First-principles data

Within r2SCAN+rVV10, a shorted capacitor of monoclinic (P21/c) Hf0.5Zr0.5O2 (001) between N-ended TiN(111) electrodes (8 cation planes thick, ordered alloy, clamped to the polar phase's lattice, twofold axis a along the polar phase's long axis, rock-salt TiN strained to fit the film, abrupt single-domain model, at the narrower of its two interfaces) (remark: not checked against measurements; an electrode reconstructed; the film reconstructed here) is found to have a Hf(film)–Ti(electrode) contacts per unit interface area of 8.8 per nm², a d_min(Hf_film–Ti_electrode) of 2.98 Å, an average Hf–Ti contact length (Hf in the film, Ti in the electrode) of 3.49 Å, a Zr(film)–Ti(electrode) contacts per unit interface area of 2.5 per nm², a d_min(Zr_film–Ti_electrode) of 3.16 Å and an average Zr–Ti contact length (Zr in the film, Ti in the electrode) of 3.42 Å.